Simulation summary

With r2SCAN, we obtain for Sc8As3PSe3 in R-3m an average Bader volume per Sc atom of 13.4 Å3, an average Bader volume per As atom of 31.1 Å3, an average Bader volume per P atom of 27.4 Å3 and an average Bader volume per Se atom of 30.4 Å3.
Calculations on BaAu2GaGe in I-4m2 with r2SCAN yield an optical reflectivity R at 450 nm of 66 %, an optical reflectivity R at 550 nm of 56 %, an optical reflectivity R at 633 nm of 62 % and an optical reflectivity R at 650 nm of 63 %.
Calculations on Cs5Fe3O6 in P212121 with r²SCAN+U yield a dNN(Fe–O) of 1.83 Å and a dNN(Cs–O) of 2.85 Å.
Calculations on NH4CH2O2N in Ibam with r²SCAN+rVV10 shifted to the HSE06 gap yield a RI at 589 nm (along a) of 1.62, a RI at 589 nm (along b) of 1.63 and a refractive index nc at 589 nm of 1.47.
With r2SCAN, we obtain for Ge2MnRuSr in I-4m2 a G of 50.8 GPa, a modulus of elasticity of 125 GPa, a lateral contraction ratio ν of 0.23, a density of 6.70 g/cm^3, a K of 74.5 GPa and an AU of 0.56.
Calculations on MgRhPdSb in F-43m with r2SCAN yield an optical reflectivity R at 450 nm of 44 %, an optical reflectivity R at 550 nm of 38 %, an optical reflectivity R at 633 nm of 31 % and an optical reflectivity R at 650 nm of 32 %.
Calculations on Co2NbO24P6Ti3 in R3 with r²SCAN+U yield an average Co Bader charge of 1.28 e, an average Ti Bader charge of 2.30 e, an average Nb Bader charge of 2.85 e, an average P Bader charge of 3.91 e and an average O Bader charge of -1.49 e.
Calculations on MgPtIn in P-62m with r2SCAN yield an average Bader volume per Mg atom of 6.3 Å3, an average Bader volume per Pt atom of 30.2 Å3 and an average Bader volume per In atom of 20.6 Å3.